DFT results

compound	space group	system	functional	remark	result
IrO₂	P4₂/mnm, No. 136	r2SCAN-relaxed structure	r²SCAN + Boltzmann transport with a constant mean free path	this method missed its lab check	low-field ordinary Hall constant at 295 K for a field applied along the a direction (positive if hole-like) 1.61 ×10⁻¹⁰ m³/C; ordinary Hall coefficient R_0 in the low-field limit (T = 295 K, H ∥ c, negative for electrons) -0.909 ×10⁻¹⁰ m³/C; ordinary R_H at 295 K (low-field limit, directional average, negative if electron-like) 0.773 ×10⁻¹⁰ m³/C
CrGa₄	Im3̄m, No. 229	r2SCAN-relaxed structure	HSE06 + Boltzmann transport with a constant mean free path	the same calculation in r2SCAN missed its lab check; its Fermi surface is small, so slight doping could change this greatly; the mean Hall coefficient's sign depends on the scattering that is assumed; may not be converged	ordinary low-field Hall coefficient R_H at 295 K (negative for electrons) 104 ×10⁻¹⁰ m³/C
LuAlB4	Cmmm	r2SCAN structure, axes c < a < b	PBEsol + Boltzmann transport with a constant mean free path	the same calculation in r2SCAN missed its lab check; so anisotropic that a polycrystal's value can lie far from the mean	low-field ordinary Hall constant at 295 K for a field applied along the a direction (positive if hole-like) -3.61 ×10⁻¹⁰ m³/C; normal Hall coefficient at 295 K (low field along b, negative for n-type conduction) 4.06 ×10⁻¹⁰ m³/C; ordinary Hall coefficient R_0 in the low-field limit (T = 295 K, H ∥ c, negative for electrons) -3.31 ×10⁻¹⁰ m³/C; ordinary R_H at 295 K (low-field limit, directional average, negative if electron-like) -0.954 ×10⁻¹⁰ m³/C
Lu₃Ni₆Si₂	Im3̄m, No. 229	r2SCAN-relaxed structure	r²SCAN + SOC + Boltzmann transport with a constant mean free path	the same calculation in r2SCAN missed its lab check	ordinary low-field Hall coefficient R_H at 295 K (negative for electrons) -13.9 ×10⁻¹⁰ m³/C
Rb4Au7Sn2	R-3m	r2SCAN structure	r²SCAN + SOC + Boltzmann transport with a constant relaxation time	the same calculation in r2SCAN missed its lab check on Hall coefficients for a constant mean free path	low-field ordinary Hall constant at 295 K for a field applied along the a direction (positive if hole-like) -3.25 ×10⁻¹⁰ m³/C; ordinary Hall coefficient R_0 in the low-field limit (T = 295 K, H ∥ c, negative for electrons) -30.0 ×10⁻¹⁰ m³/C; ordinary R_H at 295 K (low-field limit, directional average, negative if electron-like) -12.2 ×10⁻¹⁰ m³/C
LiRhGa₂	Fm3̄m, No. 225	r2SCAN-relaxed structure	r²SCAN + Boltzmann transport with a constant mean free path	this method missed its lab check	ordinary low-field Hall coefficient R_H at 295 K (negative for electrons) 0.568 ×10⁻¹⁰ m³/C
BaPb	Cmcm, No. 63	geometry optimized at the r²SCAN level, axis convention c < a < b	r²SCAN + Boltzmann transport with a constant mean free path	this method missed its lab check; a component's sign depends on the scattering that is assumed; so anisotropic that a polycrystal's value can lie far from the mean	low-field ordinary Hall constant at 295 K for a field applied along the a direction (positive if hole-like) -43.9 ×10⁻¹⁰ m³/C; normal Hall coefficient at 295 K (low field along b, negative for n-type conduction) 9.47 ×10⁻¹⁰ m³/C; ordinary Hall coefficient R_0 in the low-field limit (T = 295 K, H ∥ c, negative for electrons) -37.9 ×10⁻¹⁰ m³/C; ordinary R_H at 295 K (low-field limit, directional average, negative if electron-like) -24.1 ×10⁻¹⁰ m³/C
BaAu	Pnma	r2SCAN structure, axes b < c < a	r²SCAN + SOC + Boltzmann transport with a constant mean free path	the same calculation in r2SCAN missed its lab check; the mean Hall coefficient's sign depends on the scattering that is assumed	low-field ordinary Hall constant at 295 K for a field applied along the a direction (positive if hole-like) -2.00 ×10⁻¹⁰ m³/C; normal Hall coefficient at 295 K (low field along b, negative for n-type conduction) -8.46 ×10⁻¹⁰ m³/C; ordinary Hall coefficient R_0 in the low-field limit (T = 295 K, H ∥ c, negative for electrons) 1.67 ×10⁻¹⁰ m³/C; ordinary R_H at 295 K (low-field limit, directional average, negative if electron-like) -2.93 ×10⁻¹⁰ m³/C
C15 YPt₂	-	r2SCAN-relaxed structure	r²SCAN + SOC + Boltzmann transport with a constant relaxation time	the same calculation in r2SCAN missed its lab check on Hall coefficients for a constant mean free path	ordinary low-field Hall coefficient R_H at 295 K (negative for electrons) 13.7 ×10⁻¹⁰ m³/C
SrAg5	P6/mmm	r2SCAN structure	HSE06 + Boltzmann transport with a constant mean free path	the same calculation in r2SCAN missed its lab check	low-field ordinary Hall constant at 295 K for a field applied along the a direction (positive if hole-like) -1.27 ×10⁻¹⁰ m³/C; ordinary Hall coefficient R_0 in the low-field limit (T = 295 K, H ∥ c, negative for electrons) -2.84 ×10⁻¹⁰ m³/C; ordinary R_H at 295 K (low-field limit, directional average, negative if electron-like) -1.79 ×10⁻¹⁰ m³/C
Li₄La₃Ge₄	Immm, No. 71	r2SCAN-optimized geometry with lattice parameters a < b < c	PBEsol + Boltzmann transport with a constant relaxation time	the same calculation in r2SCAN missed its lab check on Hall coefficients for a constant mean free path; so anisotropic that a polycrystal's value can lie far from the mean	low-field ordinary Hall constant at 295 K for a field applied along the a direction (positive if hole-like) -2.74 ×10⁻¹⁰ m³/C; normal Hall coefficient at 295 K (low field along b, negative for n-type conduction) 4.20 ×10⁻¹⁰ m³/C; ordinary Hall coefficient R_0 in the low-field limit (T = 295 K, H ∥ c, negative for electrons) 11.7 ×10⁻¹⁰ m³/C; ordinary R_H at 295 K (low-field limit, directional average, negative if electron-like) 4.39 ×10⁻¹⁰ m³/C
CsCl-type RuAl	-	r2SCAN-relaxed structure	PBEsol + Boltzmann transport with a constant relaxation time	the same calculation in r2SCAN missed its lab check on Hall coefficients for a constant mean free path	ordinary low-field Hall coefficient R_H at 295 K (negative for electrons) 1.19 ×10⁻¹⁰ m³/C
hcp Cd	P63/mmc	r2SCAN structure	PBEsol + Boltzmann transport with a constant relaxation time	the same calculation in r2SCAN missed its lab check on Hall coefficients for a constant mean free path; the mean Hall coefficient's sign depends on the scattering that is assumed	low-field ordinary Hall constant at 295 K for a field applied along the a direction (positive if hole-like) -0.822 ×10⁻¹⁰ m³/C; ordinary Hall coefficient R_0 in the low-field limit (T = 295 K, H ∥ c, negative for electrons) 1.05 ×10⁻¹⁰ m³/C; ordinary R_H at 295 K (low-field limit, directional average, negative if electron-like) -0.198 ×10⁻¹⁰ m³/C
Pt₃Sb	I4/mmm, No. 139	r2SCAN-relaxed structure	r²SCAN + SOC + Boltzmann transport with a constant relaxation time	the same calculation in r2SCAN missed its lab check on Hall coefficients for a constant mean free path; so anisotropic that a polycrystal's value can lie far from the mean	low-field ordinary Hall constant at 295 K for a field applied along the a direction (positive if hole-like) 5.34 ×10⁻¹⁰ m³/C; ordinary Hall coefficient R_0 in the low-field limit (T = 295 K, H ∥ c, negative for electrons) 15.4 ×10⁻¹⁰ m³/C; ordinary R_H at 295 K (low-field limit, directional average, negative if electron-like) 8.70 ×10⁻¹⁰ m³/C
LiIrIn₂	Fm3̄m, No. 225	r2SCAN-relaxed structure	r²SCAN + SOC + Boltzmann transport with a constant relaxation time	the same calculation in r2SCAN missed its lab check on Hall coefficients for a constant mean free path	ordinary low-field Hall coefficient R_H at 295 K (negative for electrons) 1.41 ×10⁻¹⁰ m³/C
La₂RhSi₃	P6/mmm, No. 191	r2SCAN-relaxed structure	HSE06 + Boltzmann transport with a constant mean free path	the same calculation in r2SCAN missed its lab check	low-field ordinary Hall constant at 295 K for a field applied along the a direction (positive if hole-like) -0.076 ×10⁻¹⁰ m³/C; ordinary Hall coefficient R_0 in the low-field limit (T = 295 K, H ∥ c, negative for electrons) 24.6 ×10⁻¹⁰ m³/C; ordinary R_H at 295 K (low-field limit, directional average, negative if electron-like) 8.15 ×10⁻¹⁰ m³/C
A15 Nb₃Ga	-	r2SCAN-relaxed structure	PBEsol + Boltzmann transport with a constant relaxation time	the same calculation in r2SCAN missed its lab check on Hall coefficients for a constant mean free path; the lattice has imaginary phonons at 295 K in one or more functionals; the mean Hall coefficient's sign depends on the scattering that is assumed	ordinary low-field Hall coefficient R_H at 295 K (negative for electrons) 0.386 ×10⁻¹⁰ m³/C
delta-Ni₂Al₃	-	-	r²SCAN + Boltzmann transport with electron-phonon scattering	this method missed its lab check on Hall coefficients for a constant mean free path	low-field ordinary Hall constant at 295 K for a field applied along the a direction (positive if hole-like) 2.47 ×10⁻¹⁰ m³/C; ordinary Hall coefficient R_0 in the low-field limit (T = 295 K, H ∥ c, negative for electrons) 3.80 ×10⁻¹⁰ m³/C; ordinary R_H at 295 K (low-field limit, directional average, negative if electron-like) 2.92 ×10⁻¹⁰ m³/C; phonon-limited Hall mobility at 295 K from direction-averaged transport coefficients 60 cm2/V·s
BaRh3Pb6	Cmcm	r2SCAN structure, axes c < a < b	LAK + Boltzmann transport with a constant mean free path	the same calculation in r2SCAN missed its lab check; the mean Hall coefficient's sign depends on the scattering that is assumed; so anisotropic that a polycrystal's value can lie far from the mean	low-field ordinary Hall constant at 295 K for a field applied along the a direction (positive if hole-like) -1.10 ×10⁻¹⁰ m³/C; normal Hall coefficient at 295 K (low field along b, negative for n-type conduction) 2.75 ×10⁻¹⁰ m³/C; ordinary Hall coefficient R_0 in the low-field limit (T = 295 K, H ∥ c, negative for electrons) -5.81 ×10⁻¹⁰ m³/C; ordinary R_H at 295 K (low-field limit, directional average, negative if electron-like) -1.39 ×10⁻¹⁰ m³/C
ZrIn3	I4/mmm	r2SCAN structure	r²SCAN + SOC + Boltzmann transport with a constant relaxation time	the same calculation in r2SCAN missed its lab check on Hall coefficients for a constant mean free path; so anisotropic that a polycrystal's value can lie far from the mean	low-field ordinary Hall constant at 295 K for a field applied along the a direction (positive if hole-like) -7.24 ×10⁻¹⁰ m³/C; ordinary Hall coefficient R_0 in the low-field limit (T = 295 K, H ∥ c, negative for electrons) -3.98 ×10⁻¹⁰ m³/C; ordinary R_H at 295 K (low-field limit, directional average, negative if electron-like) -6.16 ×10⁻¹⁰ m³/C
ZrPtAl	P6̄2c, No. 190	r2SCAN-relaxed structure	r²SCAN + SOC + Boltzmann transport with a constant relaxation time	the same calculation in r2SCAN missed its lab check on Hall coefficients for a constant mean free path; so anisotropic that a polycrystal's value can lie far from the mean	low-field ordinary Hall constant at 295 K for a field applied along the a direction (positive if hole-like) -6.30 ×10⁻¹⁰ m³/C; ordinary Hall coefficient R_0 in the low-field limit (T = 295 K, H ∥ c, negative for electrons) 19.3 ×10⁻¹⁰ m³/C; ordinary R_H at 295 K (low-field limit, directional average, negative if electron-like) 2.22 ×10⁻¹⁰ m³/C
fcc K	-	r2SCAN-relaxed structure	PBEsol + Boltzmann transport with a constant relaxation time	the same calculation in r2SCAN missed its lab check on Hall coefficients for a constant mean free path	ordinary low-field Hall coefficient R_H at 295 K (negative for electrons) -4.80 ×10⁻¹⁰ m³/C
ZrAl3-type Pd₃Tl	-	r2SCAN-relaxed structure	LAK + Boltzmann transport with a constant mean free path	the same calculation in r2SCAN missed its lab check	low-field ordinary Hall constant at 295 K for a field applied along the a direction (positive if hole-like) 15.9 ×10⁻¹⁰ m³/C; ordinary Hall coefficient R_0 in the low-field limit (T = 295 K, H ∥ c, negative for electrons) 2.13 ×10⁻¹⁰ m³/C; ordinary R_H at 295 K (low-field limit, directional average, negative if electron-like) 11.3 ×10⁻¹⁰ m³/C
rutile PtO2	P42/mnm	r2SCAN structure	PBEsol + Boltzmann transport with a constant mean free path	the same calculation in r2SCAN missed its lab check; it has a gap, or nearly one, in some functional, so may be no metal; the lattice has imaginary phonons at 295 K in one or more functionals; a component's sign depends on the scattering that is assumed	low-field ordinary Hall constant at 295 K for a field applied along the a direction (positive if hole-like) -2.11 ×10⁻¹⁰ m³/C; ordinary Hall coefficient R_0 in the low-field limit (T = 295 K, H ∥ c, negative for electrons) 1.23 ×10⁻¹⁰ m³/C; ordinary R_H at 295 K (low-field limit, directional average, negative if electron-like) -1.00 ×10⁻¹⁰ m³/C
half-Heusler MgCuBi	F-43m	r2SCAN structure	LAK + Boltzmann transport with a constant mean free path	the same calculation in r2SCAN missed its lab check	ordinary low-field Hall coefficient R_H at 295 K (negative for electrons) 1.22 ×10⁻¹⁰ m³/C
Ca₂Pt₂In	C2/c, No. 15	r2SCAN-relaxed structure, b < c < a	r²SCAN + Boltzmann transport with a constant relaxation time	this method missed its lab check on Hall coefficients for a constant mean free path; the mean Hall coefficient's sign depends on the scattering that is assumed	ordinary R_H at 295 K (low-field limit, directional average, negative if electron-like) -3.82 ×10⁻¹⁰ m³/C
Zr₂Cd	I4/mmm, No. 139	r2SCAN-relaxed structure	r²SCAN + SOC + Boltzmann transport with a constant relaxation time	the same calculation in r2SCAN missed its lab check on Hall coefficients for a constant mean free path; a component's sign depends on the scattering that is assumed	low-field ordinary Hall constant at 295 K for a field applied along the a direction (positive if hole-like) 6.78 ×10⁻¹⁰ m³/C; ordinary Hall coefficient R_0 in the low-field limit (T = 295 K, H ∥ c, negative for electrons) -0.876 ×10⁻¹⁰ m³/C; ordinary R_H at 295 K (low-field limit, directional average, negative if electron-like) 4.23 ×10⁻¹⁰ m³/C
Zr₂Cu	C2/m, No. 12	r2SCAN-relaxed structure, b < c < a	PBEsol + Boltzmann transport with a constant mean free path	the same calculation in r2SCAN missed its lab check; the mean Hall coefficient's sign depends on the scattering that is assumed	ordinary R_H at 295 K (low-field limit, directional average, negative if electron-like) -0.066 ×10⁻¹⁰ m³/C
Cu₃Sn	P6₃/mmc, No. 194	r2SCAN-relaxed structure	HSE06 + Boltzmann transport with a constant mean free path	the same calculation in r2SCAN missed its lab check	low-field ordinary Hall constant at 295 K for a field applied along the a direction (positive if hole-like) 1.46 ×10⁻¹⁰ m³/C; ordinary Hall coefficient R_0 in the low-field limit (T = 295 K, H ∥ c, negative for electrons) 2.03 ×10⁻¹⁰ m³/C; ordinary R_H at 295 K (low-field limit, directional average, negative if electron-like) 1.65 ×10⁻¹⁰ m³/C
NaGe₆As₆	C2/m, No. 12	r2SCAN-relaxed structure, b < c < a	LAK + Boltzmann transport with a constant mean free path	the same calculation in r2SCAN missed its lab check; a component's sign depends on the scattering that is assumed; so anisotropic that a polycrystal's value can lie far from the mean	ordinary R_H at 295 K (low-field limit, directional average, negative if electron-like) -10.2 ×10⁻¹⁰ m³/C
LiPt₇	Fm3̄m, No. 225	r2SCAN-relaxed structure	HSE06 + Boltzmann transport with a constant mean free path	the same calculation in r2SCAN missed its lab check; the mean Hall coefficient's sign depends on the scattering that is assumed	ordinary low-field Hall coefficient R_H at 295 K (negative for electrons) 0.197 ×10⁻¹⁰ m³/C
LuCuAs₂	P4/nmm, No. 129	r2SCAN-relaxed structure	LAK + Boltzmann transport with a constant relaxation time	the same calculation in r2SCAN missed its lab check on Hall coefficients for a constant mean free path; the mean Hall coefficient's sign depends on the scattering that is assumed; so anisotropic that a polycrystal's value can lie far from the mean	low-field ordinary Hall constant at 295 K for a field applied along the a direction (positive if hole-like) -10.5 ×10⁻¹⁰ m³/C; ordinary Hall coefficient R_0 in the low-field limit (T = 295 K, H ∥ c, negative for electrons) 0.405 ×10⁻¹⁰ m³/C; ordinary R_H at 295 K (low-field limit, directional average, negative if electron-like) -6.88 ×10⁻¹⁰ m³/C